{"formula": "triclinic TiHfTaNbO8", "sg": "P-1", "xc": "AM05", "remark": "doubtful: the cell and its end members may not have kept one structure", "energy of mixing ΔE_mix (reference states: TiHf2NbO8 and TiTa2NbO8, both in space group C2/m) [meV/atom]": 3.706}